Simulation summary

At the GGA-PBEsol level, Ti7FeIn4N4 (titanium iron indium nitride) (space group P-3m1) (intermediate defect pair) (remark: doubtful: the cell, or its vacuum, may be too small for this result) shows a binding energy E_b of the defect pair (negative for attraction) of -0.391 eV. At the r²SCAN level, the (110) facet of Mg3La4Ge (magnesium lanthanum germanide) (space group P4/mmm) (slab thickness = 5.6 Å) shows a surface energy σ of 0.83 J/m2. According to HSE, a neutral missing phosphorus atom (site 1 of 6) in In6AlP6Sb (space group R3m) (42 atoms per supercell) has a calculated E_LUMO − E_HOMO of 0.000 eV. According to GGA-PBEsol, the (110) facet of TiCoAgAl intermetallic (space group P4mm) (slab thickness = 4.0 Å) has a WF of 4.34 eV. At the HISS level, the (100) surface of Co3Ag2Cu2 (space group I4mm) (4.0 Å film) (remark: doubtful: it includes the strain energy of another functional's geometry) shows a surface energy σ of 1.18 J/m2. At the r2SCAN+rVV10 level, a neutral In vacancy (next to 6 Ca and 3 Zn) in CaZnIn (space group P31m) (27-atom cell) shows a density of states within about 0.4 eV of the Fermi energy of 0.505 states/eV per atom. According to HSE, tellurium substituting for arsenic (site 5 of 7) in InGa6As7 (indium gallium arsenide) (space group Cm) (substituted fraction x = 1/21) (remark: doubtful: it includes the strain energy of another functional's geometry) has a substitution energy of 1.17 eV. At the r2SCAN+D3(BJ)-ATM level, a neutral missing hydrogen atom (site 2 of 2) in orthorhombic BaH4P2O8 (60-atom supercell, referenced to the pure elements) (remark: doubtful: the cell isn't fully relaxed) shows an E_f of 3.08 eV. At the r²SCAN level, Co2PtNi3 intermetallic (space group R-3m) shows a formation energy from the elements of -0.05 eV per atom. According to r²SCAN, the (010) facet of Mn2Rh3Ge (manganese rhodium germanide) (space group Cmmm) (slab thickness = 19.2 Å) has a magnetization M of 1.56 μ_B/atom. According to HSE12s, iodine substituting for tellurium in ScPd5Te (scandium palladium telluride) (space group P4/mmm) (substituted fraction x = 1/4) has a density of states within about 0.4 eV of the Fermi energy of 0.261 states/eV per atom. At the GGA-PBEsol level, a (100) film of FePt2Ni8 (about 12 Å thick (on the ordered crystal's own axes), with Co for the outermost Pt) shows a calculated band gap of 0.00 eV.